DFT results

Ta2Te3 in C2/m; r2SCAN+rVV10 (remark: metallic, and in good metals electrons carry most of the heat); κe at 300 K (Wiedemann–Franz, r2SCAN) 3.4 W/(m K); B/G 1.65; speed of sound (longitudinal) 2.88 km/s; transverse sound velocity 1.67 km/s; average sound velocity 1.85 km/s; Debye temperature θD 185 K; amorphous limit of the lattice thermal conductivity 0.39 W/(m K)
Mg3AgGa4 in Immm; r²SCAN; volume-normalised absorption cross-section of a small spherical particle in water over 400–700 nm 8.9 μm²/μm³; volume-normalised absorption cross-section of a small spherical particle in water over 700–1350 nm 2.0 μm²/μm³
Ti2O3 in Cm, No. 8; r2SCAN+U; hole mass along the b-axis 3.3 m0; effective hole mass 25° away from the [101] direction 8.1 m0; effective hole mass 24° away from the [10−1] direction 44 m0
Tl2PbTe2O6 in R-3m, No. 166; r2SCAN+rVV10; energy offset between the first and second valence bands 0.37 eV
NH4CsF2 in Pnma; r2SCAN shifted to the HSE06 gap; refractive index extrapolated to infinite wavelength 1.46; high-frequency dielectric constant ε∞ 2.13; n(589 nm) 1.47; birefringence in the long-wavelength limit 0.013; birefringence at 589 nm 0.014; νd 84
Y8CP3Se3 in R-3m, No. 166; r²SCAN; imaginary part of the interband dielectric function at 3 eV 6.4; imaginary part of the interband dielectric function at 5 eV 6.6
Cs4USe5 in I4; r2SCAN+rVV10; E_above_hull 76 meV atom⁻¹; cohesion energy 3.61 eV/atom; crystal density 4.87 g cm⁻³; spin-orbit-corrected formation energy per atom -1.371 eV/atom
Ga2CuCaBa2F14 in C2/c, No. 15; HSE; largest sphere-integrated Cu moment magnitude 0.82 Bohr magnetons